Computed values

With transition-state theory on rev-vdW-DF2//r2SCAN+rVV10 (no better than guessing on published processes), we obtain for the initial uptake of tricarbonyl(trimethylenemethane)ruthenium after the inhibitor (dimethylamino)trimethylsilane (100 Pa; a layer with a one-molecule gap in each cell wherever it stays) on bare Ru(0001) versus amorphous SiO2 with 4.1 Si-CH3 per nm² (precursor at 10 Pa) (remark: this method missed its lab check on sticking probabilities; first steps on ideal surfaces, not a film's selectivity; one patch of a glass that a learned potential made; the slab may have a lower form; this approach missed its lab check on selectivity; uptake on Ru(0001) may be too high; uptake on methylated SiO2 may be too low) a log10 of the uptake rate on Ru(0001) over that on methylated SiO2 (150 °C) of 19.4, a log10 of the uptake rate on Ru(0001) over that on methylated SiO2 (250 °C) of 16.1 and a log10 of the uptake rate on Ru(0001) over that on methylated SiO2 (350 °C) of 13.8.